First-principles data

Compound	Space group	Case	Theory	Result
monoclinic HfZrTiRuN4	No. 10	+4.5% biaxial strain in the (001) plane	DFT (r2SCAN)	longest center-to-vertex distance in the Ru coordination polyhedron 2.241 Å; out-of-plane strain ε⊥ for the (001) orientation -4.259 %
monoclinic RuPd3Ge4	No. 6	+1% biaxial strain in the (001) plane	DFT (r2SCAN)	longest center-to-vertex distance in the Ru coordination polyhedron 2.593 Å; out-of-plane strain ε⊥ for the (001) orientation -0.966 %
orthorhombic RuIrO4	No. 65	-	DFT (r2SCAN)	longest center-to-vertex distance in the Ru coordination polyhedron 1.988 Å
YRuIr	Imma	-2.4% biaxial strain in the (001) plane	DFT (r2SCAN)	longest center-to-vertex distance in the Ru coordination polyhedron 2.689 Å; out-of-plane strain ε⊥ for the (001) orientation 3.363 %